Calculated properties

1. Li<sub>3</sub>Ir in Fm-3m, No. 225: DFT (LDA) calculated band gap 0.0 eV
2. LaF<sub>3</sub> in R-3c, No. 167: r2SCAN+rVV10 calculated band gap 6.5 eV [measured: LaF3 (P-3c1): band gap 9.7 eV]
3. LiBF<sub>4</sub> in Cmcm, No. 63: r2SCAN+rVV10 calculated band gap 9.9 eV
4. Ba₂ScPaO₆ (barium scandium protactinium oxide) in R3̄: DFT-HSE06 calculated band gap 5.4 eV
5. CsCrH<sub>3</sub> in I4/mcm, No. 140: DFT-HSE06 calculated band gap 3.3 eV
6. β-CsBiS<sub>2</sub>: r2SCAN+rVV10 calculated band gap 1.9 eV [measured: band gap 1.43 eV (β, CsSbS2 type)]
7. Pr2Rh3Ge in R-3m: r2SCAN+rVV10 (remark: 4f levels left out) calculated band gap 0.0 eV
8. Zr<sub>2</sub>BCl<sub>2</sub> in P-3m1, No. 164: r2SCAN+rVV10 calculated band gap 0.0 eV
9. NaSnN in P6<sub>3</sub>mc, No. 186: DFT-HSE06 calculated band gap 1.7 eV
10. CsMgI<sub>3</sub> in P6<sub>3</sub>/mmc, No. 194: G0W0 with spin-orbit coupling calculated band gap 5.3 eV [measured: band gap 4.8 eV (CsNiCl3 type, approximate value)]
11. CsSn(CO<sub>3</sub>)F in Cm, No. 8: GW (G0W0 from r2SCAN) calculated band gap 5.9 eV
12. Cd(OH)Br in R3m, No. 160: DD-r2SCANH with spin-orbit coupling calculated band gap 3.8 eV